Simulation summary

According to ωB97X-D3(BJ), gaseous MoO2(OMe)⁻ (singlet, anion of: methoxodioxomolybdenum) has a zero-point energy of 1.274 eV, a lowest harmonic wavenumber of 64 cm-1 and a highest harmonic wavenumber of 3048 cm-1. According to ωB97X-D3(BJ), gaseous Mo(PhEt)2 (name: bis(ethylbenzene)molybdenum) has a zero-point energy of 8.686 eV. According to ωB97X-D3(BJ), gaseous FeF(CO) (name: carbonylfluoroiron) has a zero-point energy of 0.255 eV, a lowest harmonic wavenumber of 51 cm-1 and a highest harmonic wavenumber of 2127 cm-1. According to ωB97X-D3(BJ), gaseous Hf(NEtMe)2 (name: bis(ethylmethylamido)hafnium) has a zero-point energy of 6.025 eV.